Simulation summary

| formula | space group | method | formation energy [eV/atom] |
|---|---|---|---|
| Ti5VAlC3 | R3m | PET-OMat-S (machine-learned potential) | -0.61 |
| Ga$_4$PAs$_3$ | Amm2 | optB88-vdW | -0.36 |